Calculated properties

Zn<sub>2</sub>InAl<sub>2</sub> in I4/mmm by r2SCAN (remark: metallic, and in good metals electrons carry most of the heat) -> electronic thermal conductivity by Wiedemann Franz at 300 K 93 W/(m K), bulk over shear modulus 1.82, longitudinal sound speed 4.65 km/s, transverse sound speed 2.62 km/s, mean sound speed 2.91 km/s, Debye temperature 329 K, minimum lattice thermal conductivity 0.79 W/(m K)
Y<sub>3</sub>Sb<sub>2</sub>S in P-3m1 by r2SCAN+rVV10 (remark: metallic, and in good metals electrons carry most of the heat) -> electronic thermal conductivity by Wiedemann Franz at 300 K (r2SCAN) 18 W/(m K), bulk over shear modulus 1.59, longitudinal sound speed 4.91 km/s, transverse sound speed 2.87 km/s, mean sound speed 3.18 km/s, Debye temperature 318 K, minimum lattice thermal conductivity 0.67 W/(m K)
Ba<sub>2</sub>MgPd in R3m by r2SCAN+rVV10 (remark: metallic, and in good metals electrons carry most of the heat) -> electronic thermal conductivity by Wiedemann Franz at 300 K (r2SCAN) 14 W/(m K), bulk over shear modulus 3.65, longitudinal sound speed 2.32 km/s, transverse sound speed 1.04 km/s, mean sound speed 1.17 km/s, Debye temperature 102 K, minimum lattice thermal conductivity 0.21 W/(m K)
SmNiSi<sub>2</sub> in Cmcm by r2SCAN (remark: metallic, and in good metals electrons carry most of the heat) -> electronic thermal conductivity by Wiedemann Franz at 300 K 38 W/(m K), bulk over shear modulus 1.71, longitudinal sound speed 5.86 km/s, transverse sound speed 3.36 km/s, mean sound speed 3.73 km/s, Debye temperature 434 K, minimum lattice thermal conductivity 1.1 W/(m K)
Mg<sub>6</sub>GaSn in P4/mmm by r2SCAN (remark: metallic, and in good metals electrons carry most of the heat) -> electronic thermal conductivity by Wiedemann Franz at 300 K 84 W/(m K), bulk over shear modulus 1.71, longitudinal sound speed 5.05 km/s, transverse sound speed 2.90 km/s, mean sound speed 3.22 km/s, Debye temperature 346 K, minimum lattice thermal conductivity 0.79 W/(m K)
Zr<sub>2</sub>NbB<sub>6</sub> in P6/mmm by r2SCAN (remark: metallic, and in good metals electrons carry most of the heat) -> electronic thermal conductivity by Wiedemann Franz at 300 K (PBEsol) 120 W/(m K), bulk over shear modulus 1.16, longitudinal sound speed 9.37 km/s, transverse sound speed 5.93 km/s, mean sound speed 6.52 km/s, Debye temperature 904 K, minimum lattice thermal conductivity 2.6 W/(m K)
W2B3 in Imm2 by r2SCAN (remark: metallic, and in good metals electrons carry most of the heat) -> electronic thermal conductivity by Wiedemann Franz at 300 K 54 W/(m K), bulk over shear modulus 1.42, longitudinal sound speed 6.96 km/s, transverse sound speed 4.20 km/s, mean sound speed 4.64 km/s, Debye temperature 648 K, minimum lattice thermal conductivity 1.9 W/(m K)
Co<sub>2</sub>Al<sub>2</sub>Ge in P-3m1 by r2SCAN (remark: metallic, and in good metals electrons carry most of the heat) -> electronic thermal conductivity by Wiedemann Franz at 300 K 64 W/(m K), bulk over shear modulus 1.68, longitudinal sound speed 6.94 km/s, transverse sound speed 4.00 km/s, mean sound speed 4.44 km/s, Debye temperature 559 K, minimum lattice thermal conductivity 1.5 W/(m K)